Simulation summary

melt-quenched amorphous InGaZnO4 (quench rate 270 K/ps), O atom (bonded to 1 In, 1 Ga and 1 Zn; 3.90 Å from the defect) at interstitial H (charge -1; as a hydroxyl; nearest metals Zn at 2.6 Å, In at 2.6 Å, In at 2.7 Å, Ga at 3.0 Å and In at 3.4 Å) | LAK on r²SCAN geometries (remark: such values missed their lab check; a learned potential made the glass; metals trap two of the electrons, and in HSE06 such forms are almost never as stable as charge +1) | quadrupole coupling C_Q of ¹⁷O 4.70 MHz